DFT results

Crystal; Case; Functional; Remark; Quadrupole coupling C_Q of ¹⁷O [MHz]
InGaZnO4 in the amorphous state; "O atom (bonded to 3 In and 1 Ga; 3.24 Å from the defect) at an O vacancy (charge 0; the missing O was bonded to 3 In and 1 Zn; nearest metals Zn at 1.6 Å, In at 1.6 Å, In at 2.3 Å, In at 2.5 Å and Ga at 3.6 Å)"; HSE06 on r2SCAN geometries; "such values missed their lab check; a learned potential made the glass"; 1.87